{"compound": "single N2 molecule in an interstitial position in amorphous 1:1 Ga-Zn oxide", "system": "Fermi energy at the conduction band edge, relative to gaseous N2", "method": "HSE06 (relaxed in HSE06)", "remark": "a learned potential made the glass; not checked against measurements; without dispersion", "standard deviation of the energy of formation at charge 0 across sites neighbouring voids [eV]": 0.30}
{"compound": "single N2 molecule in an interstitial position in amorphous 1:2 Ga-Zn oxide", "system": "Fermi energy at the conduction band edge, relative to gaseous N2", "method": "HSE06 (relaxed in HSE06)", "remark": "a learned potential made the glass; not checked against measurements; without dispersion", "standard deviation of the energy of formation at charge 0 across sites neighbouring voids [eV]": 0.28}